Simulation summary

Formula, Method, Bulk modulus B_0 [GPa], experiment
bcc Nb, r2SCAN+D4, 178, "bulk modulus 169 GPa (298 K, isothermal, ultrasonic)"